PBE+D3 run on Cd7HgSe6Te2 (Amm2) (remark: doubtful: the gap is so narrow that the bands may be inverted) finished: CBM effective mass = 0.03 m_0
DFT-PBEsol run on La3YO6 (Cm), +2% biaxial strain parallel to (001) finished: atomic volume = 15.7 Å³ per atom
DFT-PBEsol run on TaMoS4, sheet, +0.5% uniaxial strain in its plane, at right angles to a shortest lattice vector finished: workfunction = 5.98 eV
SevenNet-l3i5 (machine-learned potential) run on TiSiO4 (titanium orthosilicate) (Cmmm), uniaxial strain ε = +3% along [001] finished: strain energy = 9.360 meV/atom, uniaxial stress (+ tensile, − compressive) = 10.55 GPa
DFT-PBEsol run on NbMoN2 (P-3m1) finished: D(E) averaged from about 0.2 eV below to about 0.2 eV above E_F = 0.380 states/eV per atom, ⟨v_F⟩ = 6.196 10⁵ m/s
DFT (LDA) run on Ca3F2Br4 (I4/mmm) finished: enthalpy of formation = -2.77 eV per atom
RPBE run on TiVSi2 (Cmmm), P = 12 GPa finished: atomic volume = 13.1 Å³ per atom
DFT-PBE run on TaOS (Cmmm), P = 4 GPa finished: maximum first-shell Ta–neighbour separation r_max = 2.086 Å, ΔV/V_0 = -2.209 %
GW (G0W0@PBE) run on HfSnO4 (P-4m2) finished: calculated smallest direct gap = 3.113 eV
WC run on NbO2 (niobium dioxide) (C2/m), +0.75% biaxial strain parallel to (001) (remark: doubtful: the average over energy may be far from the value at the Fermi level itself, and can even change the other way) finished: D(E) averaged from about 0.4 eV below to about 0.4 eV above E_F = 0.330 states/eV per atom
SevenNet-l3i5+D3(BJ) (machine-learned potential) run on wurtzite beryllium oxide (P63mc), under biaxial strain of +3.6% in the (0001) plane, other dimensions fixed finished: strain energy = 27.82 meV/atom, mean in-plane normal stress in the tension-positive convention = 16.85 GPa
PET-OMat-S (machine-learned potential) run on RuCo3Si8 (Cmmm) finished: shear modulus (VRH average) = 56.96 GPa, aggregate Young's modulus Y (VRH) = 153.4 GPa
DFT-PBE run on SnGeSeTe (P4mm) (remark: doubtful: the gap is so narrow that the bands may be inverted) finished: CBM effective mass = 0.28 m_0
DFT-PBEsol run on NbW2Re (P4mm) finished: incompressibility = 304 GPa
PBE+D3(BJ) run on GeS2 (germanium disulfide) (Pa-3) finished: incompressibility = 84 GPa; vs observed: GeS2 (amorphous): bulk modulus = 13.5 GPa
r2SCAN+D3(BJ) run on Sc2InN3 (P-3m1) finished: atomic volume = 11.7 Å³ per atom
SevenNet-l3i5 (machine-learned potential) run on B6AlSb7 (R3) finished: C44 = 43.00 GPa
SevenNet-0 (machine-learned potential) run on SrMg2CO (P3m1), -2.4% biaxial strain parallel to (10-10) finished: strain energy = 6.028 meV/atom, mean in-plane normal stress in the tension-positive convention = -2.617 GPa
DFT-r2SCAN run on Li2TaNbO6 (R-3) (remark: doubtful: it includes the strain energy of another functional's geometry) finished: enthalpy of formation = -2.90 eV per atom
DFT-PBE run on SnGe (R-3m) finished: atomic volume = 30.4 Å³ per atom
MACE-MPA-0 (machine-learned potential) run on ScCu3In2O6 (C2/m) finished: incompressibility = 115 GPa
DFT-PBE run on InAlPAs (Pmm2), -3% biaxial strain parallel to (001) finished: atomic volume = 24.0 Å³ per atom
GFN1-xTB (tight binding) run on rutile titanium dioxide finished: calculated smallest direct gap = 1.492 eV; vs observed: smallest direct gap = 3.2 eV (rutile)
Stillinger-Weber (force field) run on WSeTe, free-standing 2D crystal (remark: without LO-TO splitting) finished: top zone-centre optical mode = 343 cm-1